First-principles data

Crystal, Space group, Method, Result
MgCd₃STe₃, Pm, DFT-r2SCAN, directionally averaged hole effective mass (harmonic mean) 0.318 m_e; frequency of the highest optical mode at Γ in the computed cell 307.5 cm^-1
Cd₃HgS₂Se₂, Pmm2, r²SCAN+D4, directionally averaged hole effective mass (harmonic mean) 0.221 m_e
MgCdSi₂Sb₄, I4̄, DFT-PBEsol, directionally averaged hole effective mass (harmonic mean) 0.116 m_e; G_H 21.51 GPa; VRH-averaged elastic modulus E 56.29 GPa; elastic stiffness c11 71.52 GPa; elastic stiffness c12 38.36 GPa; elastic stiffness c13 39.97 GPa
Sr₃SSe₂, P3̄m1, LMBJ, directionally averaged hole effective mass (harmonic mean) 0.639 m_e